With PBEsol, we obtain for orthorhombic intermetallic Ni5Tl (#65) a total magnetic moment per atom of 0.22 μ_B/atom.
Calculations on rhombohedral KAg2YCl6 (potassium silver yttrium chloride) (#148) (lattice parameters set to KAg2BiCl6 values) with PBEsol yield a static k value of 8.3.
With PBEsol, we obtain for monoclinic intermetallic TaPd5 (#12) a heat of formation of -0.42 eV per atom.
With SevenNet-l3i5 (machine-learned potential), we obtain for tetragonal CuSc3As2Te2 (#115) (remark: without LO-TO splitting) a highest phonon wavenumber at q = 0 (without LO–TO splitting) of 222 1/cm.
Calculations on triclinic Ta2TiSnS8 (tantalum titanium tin sulfide) (#2) with rev-vdW-DF2 yield a heat of formation of -1.07 eV per atom.
With HSE06, we obtain for orthorhombic intermetallic MgY2Ni2 (#71) (pressurized to 1.5 GPa) a computed bandgap of 0.00 eV.
Calculations on orthorhombic NbZrTi2N4 (niobium zirconium titanium nitride) (#25) (lattice parameters set to HfZrTi2N4 values) with LDA yield a density of electronic states g(E) within roughly 0.2 eV on either side of the Fermi level of 0.458 states/eV per atom.
With PBEsol, we obtain for tetragonal intermetallic V3Nb5 (#123) an atomic volume of 15.8 Å³/atom.